Computed values

wurtzite GaN in P63mc, interstitial Fe, net spin 5 μB at charge +3 and 4 μB at charge +2
functional: r2SCAN meta-GGA
remark: one charge would lose its carrier to a band; from an extrapolated curve; such barriers missed their lab check, and real ones can be far lower
classical capture barrier from the configuration-coordinate curves (electron capture at charge +3): 2.49 eV

monoclinic Ga2O3, Au-for-Ga substitution, on the Ga site with 6 O neighbours at a mean 2.00 Å, net spin 1 μB at charge +1 and 0 μB at charge 0
functional: r2SCAN meta-GGA
remark: the host also self-traps holes; from an extrapolated curve; such barriers missed their lab check, and real ones can be far lower
classical capture barrier from the configuration-coordinate curves (hole capture at charge 0): 0.05 eV